First-principles data

Within hybrid DFT (HSE06), a Zn atom (bonded to 4 O at 1.89 to 1.98 Å; 3.9 Å from the defect's centre; 0.3 Å into the amorphous In3GaZn2O8 from the interface) at interstitial O (charge 0; 0.4 Å into the amorphous In3GaZn2O8 from the interface) in a stack of amorphous HfO2 on amorphous In3GaZn2O8 (remark: one small model of the interface) is found to have a Zn IAO charge (ground state) of 1.52 e.